one-shot HSE06 on r²SCAN+rVV10 orbitals and geometries run on slab model of the monoclinic HfO₂ (010) surface (P21/c, free-standing, 6 cation layers), 2×1 cell, bare (remark: not checked against measurements) finished: surface energy σ (mean of both faces) = 1.43 J/m², ΔE_tot w.r.t. the bulk P21/c phase = 391.3 meV per cation
LDA on r²SCAN+rVV10 geometries run on slab model of the monoclinic ZrO₂ (010) surface (P21/c, free-standing, 6 cation layers), with 1 HCl taken up on each face per 27 Å² cell (remark: not checked against measurements) finished: surface energy σ (mean of both faces, relative to the crystal and free HCl at 0 K) = 0.62 J/m², energy measured from the monoclinic (P21/c) bulk and a reservoir of free HCl at 0 K = 173.8 meV per cation, [E(slab + n HCl) − E(bare slab) − n E(HCl)]/n = -1.600 eV
r²SCAN+rVV10 run on unsupported 12-cation-layer (010) slab cleaved from ferroelectric o-Hf₀.₅Zr₀.₅O₂ (Pca21), polar axis c, Hf and Zr in alternate planes, bare (remark: not checked against measurements) finished: surface energy σ (mean of both faces) = 2.20 J/m², ΔE_tot w.r.t. the bulk P21/c phase = 342.9 meV per cation, parent bulk phase energy with the monoclinic (P21/c) bulk set to zero = 38.7 meV per cation, absolute vacuum-level difference between the two surfaces = 0.00 eV